* a Si dangling bond (backed by two Si and one O) with B in place of the Si near the interface of HfO2 on Si(001), 0.5 Å into the Si from interface 1, the upper (001) face of Si against HfO2: HISS (remark: one site in one model; not checked against measurements) passivation reaction energy (negative if exothermic) exchanging atoms with α-rhombohedral B and Si (Fermi level at mid-gap of Si) 0.02 eV